| Compound | Symmetry | Case | Method | Remark | Result |
|---|---|---|---|---|---|
| Zn<sub>2</sub>SnGeN<sub>4</sub> | Pc | biaxially strained by -0.5% in the (010) plane | DFT (PBE) | - | electron effective mass m* 0.10 m_0 |
| Ga<sub>5</sub>Al<sub>3</sub>N<sub>8</sub> | Cm | - | HSE06@PBE | - | calculated E<sub>g</sub> (direct) 3.990 eV |
| Li<sub>3</sub>Fe<sub>3</sub>PdO<sub>8</sub> | R-3m | biaxially strained by -1.6% in the (0001) plane | revTPSS | - | DOS within ~0.4 eV of E<sub>F</sub> 0.256 states/eV per atom; spin polarization P close to the Fermi level -1.67 %; largest single-site spin moment (m<sub>max</sub>) 4.012 μB |
| TiRuO<sub>4</sub> | P-42<sub>1</sub>m | biaxially strained by +0.5% in the (100) plane | TPSS | - | calculated E<sub>g</sub> 0.00 eV |
| KBiHf<sub>2</sub>O<sub>6</sub> | I-42m | - | DFT (PBEsol) | - | formation energy from the elements -2.67 eV atom⁻¹ |
| WTeO<sub>6</sub> | P4/mbm | - | DFT (PBEsol) | - | lattice parameter a 5.258 Å; cell length c 7.601 Å; crystallographic density D<sub>x</sub> 6.439 g cm⁻³; mean distance to the closest neighbouring atom 1.906 Å |
| Rb2SrBaBr6 | P21/c | - | r2SCANh | - | calculated E<sub>g</sub> 5.67 eV |
| Tl2Ga2SeTe3 | Pma2 | - | hybrid DFT (HSE06) | doubtful: it includes the strain energy of another functional's geometry | energy relative to the Fmm2 ordering 1.249 meV atom⁻¹ |
| In<sub>3</sub>Al<sub>2</sub>GaP<sub>3</sub>As<sub>3</sub> | Cm | - | DFT (PBEsol) | - | mean atomic volume 24.1 A^3/atom |
| α-sodium metavanadate | - | biaxially strained by +1% in the (001) plane | DFT (PBE) | - | strain energy E<sub>s</sub> 0.218 meV atom⁻¹; ⟨σ<sub>∥</sub>⟩ (tension positive) 0.470 GPa |
| NiAs-type RhBi | - | - | DFT (PBE) | - | DOS within ~0.2 eV of E<sub>F</sub> 0.656 states/eV per atom; average v<sub>F</sub> 5.978 10⁵ m/s |
| Mg<sub>2</sub>HgZn<sub>3</sub>S<sub>6</sub> | P3m1 | - | MACE-MPA-0+D3(BJ) (machine-learned potential) | - | minimum optical phonon frequency ω<sub>min</sub> at the Γ point (imaginary modes negative) 26.09 cm-1 |
| InSbSe2Te | - | sheet, on the lattice of BiSbSe2Te | DFT (PBE) | - | mean distance to the closest neighbouring atom 2.856 Å; separation of the outermost nuclei along the surface normal 6.752 Å; average nearest-neighbor distance at the 3-coordinate In site 2.735 Å |
| Cd2SSe | P4/mmm | started as Pmm2 | PBEsol+SOC | doubtful | DOS within ~0.2 eV of E<sub>F</sub> 0.124 states/eV per atom |
| Sr<sub>2</sub>ZrHfO<sub>6</sub> | P4/mbm | - | DFT (PBEsol) | - | energy relative to the I4/m ordering 0.035 meV atom⁻¹ |
| CuAl<sub>3</sub> | Pm-3m | - | WC | - | DOS within ~0.2 eV of E<sub>F</sub> 0.349 states/eV per atom |